- thermal ALD of Mo on Mo(111) from MoCl5, then Al(CH3)3, doses: 10 Pa for 2 s then 100 Pa for 10 s, with 5 s purges: a mean-field microkinetic model on r2SCAN+rVV10//rev-vdW-DF2 (worse than guessing on published processes) (remark: this model missed its lab check; saturation is unsure, as dense layers rebuild the surface; no growth of Mo, with solid C favoured; that may be false, as this functional puts deposition too far uphill) net areal density of Mo atoms added per cycle at 100 °C 0.00 atoms/nm², net areal density of Mo atoms added per cycle at 200 °C 0.00 atoms/nm², net areal density of Mo atoms added per cycle at 300 °C 0.00 atoms/nm², net areal density of Mo atoms added per cycle at 400 °C 0.00 atoms/nm²
- thermal ALD of MoSi2 on Mo/Si-terminated tetragonal MoSi2(110) from Mo(C6H6)2, then SiH2I2, doses: 10 Pa for 2 s then 100 Pa for 10 s, with 5 s purges: a mean-field microkinetic model on r2SCAN+rVV10//rev-vdW-DF2 (worse than guessing on published processes) (remark: this model missed its lab check; the model has no sink for the precursor's carbon, so any that stays limits growth; no growth of MoSi2, with solid C favoured; that may be false, as this functional puts deposition too far uphill) net areal density of Mo atoms added per cycle at 300 °C 0.00 atoms/nm², net areal density of Si atoms added per cycle at 300 °C 0.00 atoms/nm², net areal density of Mo atoms added per cycle at 400 °C 0.00 atoms/nm², net areal density of Si atoms added per cycle at 400 °C 0.00 atoms/nm²